We ran r²SCAN on a (10-10)-oriented surface of As6 Ga2 Mn6 Na3 Te2 in P-3m1, #164 and found that its E_vac − EF is 3.6 eV.
We ran GW (G0W0 from r2SCAN) on rock salt AlN and found that its theoretical Eg is 6.9 eV. In the lab, AlN (wurtzite, P63mc) shows a band gap of 6.2 eV (298 K).
When Al1 Ge2 La1 O9 Sr2 in Cmcm, #63 is calculated with a photodiode's simulation (drift-diffusion, with HSE06's gap and AMSET on r2SCAN's bands) (remark: for evenly absorbed light, since the calculation absorbs none), the photodiode f_3dB is 0.32 GHz and the J_sat is 68.7 A/cm².
When Ra4Ba4PtHf7O24 in P-43m is calculated with r2SCAN+rVV10, the ΔEf is -3.4 eV/atom.